Calculated properties

Compound & Case & Method & Remark & Result \\
\hline
the reaction H2* → 2 H* on Ir(211) precovered with 2.2 (MeCp) per nm² & 1.82 nm² cell & RPBE//rev-vdW-DF2 & not checked against measurements; it may split as it lands & reaction energy (each species adsorbed separately) -0.55 eV \\
amorphous Ga-Zn-O with Ga:Zn = 1:2 & O atom (of those within 4 Å) whose 1s level changes most at an O vacancy holding two H (charge 0) & LAK ΔSCF on r2SCAN geometries & not checked against measurements; a learned potential made the glass; some sites include a lasting rearrangement of the glass & core-level O 1s binding-energy shift (relative to its element's mean in the defect-free film, mean over 7 sites) -0.21 eV; core-level O 1s binding-energy shift (relative to its element's mean in the defect-free film, lowest of 7 sites) -1.17 eV; core-level O 1s binding-energy shift (relative to its element's mean in the defect-free film, highest of 7 sites) 0.23 eV; scatter (1σ) of the core-level O 1s binding-energy shift (over 7 sites) 0.49 eV \\
thermal ALD of Ni on Ni(111) from Ni(iPr-dad)2, then N2H4 & doses: 10 Pa for 2 s then 100 Pa for 10 s, with 5 s purges, iPr-dad: 1,4-diisopropyl-1,4-diazabutadiene & a mean-field microkinetic model on optB88-vdW//rev-vdW-DF2 (worse than guessing on published processes) & this model missed its lab check; the model has no sink for the precursor's carbon, so any that stays limits growth; saturation is unsure, as dense layers rebuild the surface & lowest temperature of the ALD window (scanned from 50 to 400 °C) 300 °C \\
individual iron atom adsorbed on TiN(111) with a full oxygen adlayer continuing the nitrogen sublattice & - & r2SCAN+rVV10 & an idealized termination & distance to the nearest O atom (at the easiest hop's saddle) 1.92 Å; height above the clean surface's outermost atom (at the easiest hop's saddle) 1.27 Å; Bader charge (at the easiest hop's saddle) 1.08 e; magnitude of its Hirshfeld spin moment (at the easiest hop's saddle) 3.22 μB \\
bare rutile SnO2(110) & ordered monolayer of the amine C18H39N (R-NH2 → RNH2*, R = octadecyl), 2.33 molecules per nm², 1 per cell & BEEF-vdW on rev-vdW-DF2 geometries & this kind of calculation missed its lab check; sensitive to the slab's thickness; such changes were mostly too negative & change in work function on coating (the step in the vacuum level, with no band bending) -2.16 eV \\
H-terminated Ge(110) (one H per top Ge) with 4.4 O per nm² adsorbed & surface unit cell of 1.36 nm² & HSE06//r2SCAN+rVV10 & r2SCAN+rVV10 missed its lab check on level shifts & highest occupied level of the slab's upper half (relative to vacuum) -5.42 eV; lowest unoccupied level of the slab's upper half (relative to vacuum) -4.01 eV \\
bare W(110) facet & reaction TiCl3* → TiCl2* + Cl* (further dissociation; following TiCl4 → TiCl3* + Cl*; the grafted Ti is bonded to four W of the surface), surface cell area 1.13 nm² & r2SCAN+rVV10 & not checked against measurements; the starting surface has a lower form & reaction energy -0.12 eV; reaction energy (to the product, at the best site found) -0.55 eV \\
α-quartz GeO2 & Er atom occupying a Ge lattice site & hybrid DFT (HSE06) & this charge state isn't settled & distance from the Er atom to its nearest neighbour, O (charge -1) 2.09 Å; displacement of the Er atom from the lattice site (charge -1) 0.23 Å \\